First-principles data

TASK run on interstitial O near the interface of amorphous Al2O3 on amorphous In3GaZn2O8, 7.3 Å into the amorphous In3GaZn2O8 from interface 2, bonded to 1 In + 1 O + 1 Zn at charge +2, bonded to 2 In + 2 Zn at charge -2 (remark: one site in one model; one charge is only metastable; the glass itself may hold the carrier; not converged with the cell's size; the same calculation in HSE06 missed its lab check) finished: ε(+2/+1) − E_VBM, a-In3GaZn2O8 = -0.26 eV, ε(+2/0) − E_VBM, a-In3GaZn2O8 = -0.12 eV